crystal; space group; theory; net spin moment [Bohr magnetons per atom]
GeSe3; Pmn2_1, no. 31; r2SCAN+rVV10; 0.0
TeO2F2; P2_1/c, no. 14; r2SCAN+rVV10; 0.0